Simulation summary

Crystal & Symmetry & System & Functional & Remark & Surface energy σ [J m⁻²] \\
\hline
NbPt6Ni2 & C2/m & (100) surface, 11.0 Å film & WC & doubtful: it includes the strain energy of another functional's geometry & 2.30 \\
Sc$_4$FeGa$_3$ (110) surface & P4/mmm & 4.5 Å thick film & DFT (PBEsol) & - & 1.40 \\
Pd2Cu3Ga8 & Cmmm & (010) surface, 6.1 Å film & r2SCAN meta-GGA & - & 1.24 \\
Ag$_2$CuSn (100) surface & Pmmn & 6.9 Å thick film & DFT (PBEsol) & - & 0.85 \\
HfTiSe$_4$ (110) surface & Imma & 10.3 Å thick film & DFT (PBEsol) & - & 0.49 \\
HfV2WN2 & P4mm & (110) surface, 8.7 Å film & DFT (PBEsol) & - & 2.04 \\
Mg2GeSi2O8 & C2/m & (001) surface, 22.9 Å film & DFT (PBEsol) & - & 1.56 \\
YCuSb$_2$ (100) surface & P4/nmm & 8.5 Å thick film & MACE-MPA-0 (machine-learned potential) & - & 0.65 \\